## Ag₂CdGeSeS₃ (Cm)
LDA results
remark: doubtful: it includes the strain energy of another functional's geometry
energy of mixing from Ag2CdGeS4 and Ag2CdGeSe4 in the I-42m structure: 1.623 meV/atom